Simulation summary

formula; symmetry; system; method; bulk modulus K [GPa]
Cr₂N₅TiZr₂; R3m; -; MACE-MPA-0 (machine-learned potential); 231
Ga4B2P5Sb; P3m1; -; PET-OMat-S (machine-learned potential); 83
Ag2P2S7; C2/m; -; MACE-MPA-0 (machine-learned potential); 29
BaMg2LaFe; P4/mmm; -; SevenNet-l3i5 (machine-learned potential); 35
Mo3Co2Cu3; R32; -; MACE-MPA-0 (machine-learned potential); 222
Al₆Mn₅; Immm; -; PET-OMat-S (machine-learned potential); 108
C₂In₂TaTi₃; P3m1; -; HSE; 158
BiCo₂GaNb₂; I4̄2d; -; MACE-MPA-0 (machine-learned potential); 173
Cu2ZnPbS4; Ama2; -; PET-MAD-S 1.6 (machine-learned potential); 52
AgCu₂Ni₃; P3̄m1; on the lattice of CoNi3Cu2; r²SCAN; 265
Ge₇La₄Ni₆Rh₂Si; I4̄2m; -; GGA-PBEsol; 131
MnPt₆Sc₄Ti; P3̄m1; -; PET-OMat-S (machine-learned potential); 140
LaNiAl; C2/m; -; GGA-PBEsol; 73
AlNaSe₂; P3̄m1; -; PBEsol+D3(BJ); 55
PbRu₂Y₃; P4/mmm; -; PET-OMat-S (machine-learned potential); 77
CrRh₆Y; P4/mmm; -; LDA; 240